Computed values

Crystal & Symmetry & System & Functional & Result \\
\hline
LaPtPb2Si & I4mm, #107 & - & HISS & lowest q = 0 optical phonon frequency ν_opt (minus sign if imaginary) 51.73 1/cm \\
LaYAgAl & P4mm, #99 & - & GGA-PBEsol & cell volume per atom 24.5 Å³/atom \\
In3TiSn2O6 & C2/m, #12 & C2/m order with 56% unlike pairs & GGA-PBEsol & cell volume per atom 15.0 Å³/atom \\
Ag6AsPO8 & R3, #146 & -1.5% biaxial strain in the (10-10) plane & GGA-PBEsol & cell volume per atom 13.7 Å³/atom \\
C6F4Br2 & P21/c, #14 & - & PET-MAD-S 1.6+D3(BJ) (machine-learned potential) & cell volume per atom 16.0 Å³/atom \\
Ba2PbTiO6 & Fm-3m, #225 & +1% biaxial strain in the (001) plane & HSE & calculated bandgap energy 2.79 eV \\
Mg7S5Se2 & R-3m, #166 & - & DFT-LDA & calculated bandgap energy 1.84 eV \\
AgCu2GaS4 & Pmn21, #31 & on the lattice of AgCd2GaS4 & r²SCAN & mean density of states in a window of roughly ±0.4 eV centred on EF 0.882 states/eV per atom \\
CaIn2SiO6 & Cc, #9 & - & rev-vdW-DF2 & calculated minimum vertical band gap 2.231 eV \\
Ca4Zn2N2BiSb & P4/mmm, #123 & +3% shear strain between [001] and [110] & r²SCAN & mean density of states in a window of roughly ±0.2 eV centred on EF 0.092 states/eV per atom; strain-induced change in total energy 3.464 meV atom⁻¹; τ 1.802 GPa \\
Pb4ZnS2Se3 & R-3m, #166 & - & PET-OMat-S (machine-learned potential) & cell volume per atom 26.5 Å³/atom \\
Mg2ZnO3 & P21/m, #11 & - & r2SCAN+rVV10 & electron band mass 0.33 m0 \\